Calculations on Cu<sub>2</sub>Tl<sub>2</sub>SeS<sub>3</sub> [C2] with r2SCAN yield a thallium 6s density of states at the Fermi energy per eV per thallium atom of 0.00, a thallium 6p density of states at the Fermi energy per eV per thallium atom of 0.001, a copper 3d density of states at the Fermi energy per eV per copper atom of 0.028, a selenium 4p density of states at the Fermi energy per eV per selenium atom of 0.020 and a sulfur 3p density of states at the Fermi energy per eV per sulfur atom of 0.017.
Calculations on PdZrP [P-62m] with r2SCAN yield a reflectivity (450 nm) of 45 %, a reflectivity (550 nm) of 44 %, a reflectivity (633 nm) of 45 % and a reflectivity (650 nm) of 45 %.